Simulation summary

We ran r²SCAN+rVV10 on the etch step (*Ge)2(*GeBr)GeBr + H(g) → (*Ge)(*GeBr)GeHBr + *Ge• (H• breaking the Ge-Ge back bond) on Ge(100)-(2×1), with one Br on each dimer atom (1.28 nm² cell) and found that its newly formed Ge–H bond distance in the product state is 1.54 Å.